DFT results

Ti8Cd3Cu (C2/m) / optB88-vdW (remark: doubtful: it includes the strain energy of another functional's geometry) / energy of mixing from Ti2Cu and Ti2Cd in the I4/mmm structure: 36.93 meV/atom